Simulation summary

| formula | case | theory | remark | 0 K thermochemical threshold energy [eV] |
|---|---|---|---|---|
| gas-phase dissociative ionization e⁻ + MgH(NEtMe) → MgH + NEtMe⁺ (rearranged) + 2 e⁻ | - | r²SCAN-D4//ωB97X-D3(BJ) | not checked against measurements | 8.07 |
| gas-phase electron-impact dissociative ionization ZrOBr + e⁻ → O⁺ + ZrBr + 2e⁻ | - | CCSD(T)//ωB97X-D3(BJ) | not checked against measurements; a large triples correction; a ground state's spin is unsure | 21.58 |
| dissociative electron capture by gaseous BH(PH3) to give B(PH3)⁻ and atomic hydrogen | - | ωB97M-V//ωB97X-D3(BJ) | not checked against measurements | 3.17 |
| gas-phase dissociative electron attachment e⁻ + HfCl3(OiPr) → HfCl2(OiPr)⁻ + Cl | - | PBE0-D3(BJ)//ωB97X-D3(BJ) | not checked against measurements | 4.44 |
| gas-phase electron-impact dissociative ionization e + WF2Cl4 → WF2Cl3⁺ + Cl + 2e | - | B2GP-PLYP-D3(BJ)//ωB97X-D3(BJ) | not checked against measurements | 11.04 |
| gas-phase dissociative ionization e⁻ + SnMe(NH2)2 → Sn(NH2)2⁺ + CH3 + 2 e⁻ | - | r²SCAN-D4//ωB97X-D3(BJ) | not checked against measurements | 9.13 |
| gas-phase dissociative electron attachment e⁻ + WEtCl5 → WCl5⁻ + C2H5 | - | B2GP-PLYP-D3(BJ)//ωB97X-D3(BJ) | not checked against measurements | -2.18 |
| gas-phase dissociative electron attachment e⁻ + Ir(EtCp)(CO) → Ir(CO) + EtCp⁻ | - | r²SCAN-D4//ωB97X-D3(BJ) | not checked against measurements; a ground state's spin is unsure | 1.67 |
| the gas-phase dissociative ionization e⁻ + RuBr2(CO)2 → RuBr2(CO)⁺ + CO + 2 e⁻ | - | ωB97M-V//ωB97X-D3(BJ) | not checked against measurements; a ground state's spin is unsure | 10.54 |
| CF3CH2CF2 + F⁻ channel of DEA to gaseous CF3CH2CF3 | parent molecule: 1,1,1,3,3,3-hexafluoropropane | r²SCAN-D4//ωB97X-D3(BJ) | not checked against measurements | 1.93 |
| gas-phase dissociative ionization e⁻ + Zr(OMe)3(SMe) → Zr(OMe)3 + SMe⁺ + 2 e⁻ | - | PBE0-D3(BJ)//ωB97X-D3(BJ) | not checked against measurements | 12.68 |
| gas-phase dissociative electron attachment e⁻ + InMe(SiMe3) → In(SiMe3)⁻ + CH3 | - | ωB97M-V//ωB97X-D3(BJ) | not checked against measurements | 0.87 |
| the gas-phase dissociative ionization e⁻ + WF5(OSiMe3) → WF4(OSiMe3)⁺ + F + 2 e⁻ | - | PBE0-D3(BJ)//ωB97X-D3(BJ) | not checked against measurements | 12.20 |
| gas-phase OH⁺ formation via e⁻ + HfCl2(OH) → HfCl2 + OH⁺ + 2e⁻ | - | B2GP-PLYP-D3(BJ)//ωB97X-D3(BJ) | not checked against measurements; spin-contaminated | 18.66 |
| gas-phase dissociative ionization e⁻ + MoCpCl → MoCp + Cl⁺ + 2 e⁻ | - | ωB97M-V//ωB97X-D3(BJ) | not checked against measurements | 18.29 |
| gas-phase electron-impact dissociative ionization SCl2 + e⁻ → Cl⁺ + SCl + 2e⁻ | - | r²SCAN-D4//ωB97X-D3(BJ) | not checked against measurements | 15.62 |